{"formula": "Ag2PdS2", "sg": "Cmc21", "case": "on the lattice of Na2PdS2", "xc": "HSE06", "calculated smallest direct gap [eV]": 1.523}
{"formula": "In2Ni2Sr", "sg": "I4/mmm", "xc": "PET-OMat-S (machine-learned potential)", "shear modulus (Hill average) [GPa]": 25.96, "Young's modulus (Hill average) [GPa]": 68.93, "elastic constant C11 [GPa]": 103.9, "elastic constant C12 [GPa]": 38.99, "elastic constant C13 [GPa]": 54.74, "elastic constant C33 [GPa]": 96.30}
{"formula": "Pt6WTi", "sg": "P-6m2", "xc": "r2SCAN", "resistivity from phonons at 300 K (in the basal plane) [μΩ cm]": 32.94, "resistivity from phonons at 300 K (along c) [μΩ cm]": 41.10, "electron-phonon coupling constant λ": 0.293, "electrons' mean free path at 300 K [nm]": 7.186}
{"formula": "ZnBeI3Br", "sg": "P1", "xc": "SevenNet-l3i5+D3(BJ) (machine-learned potential)", "formation energy [eV/atom]": -0.9}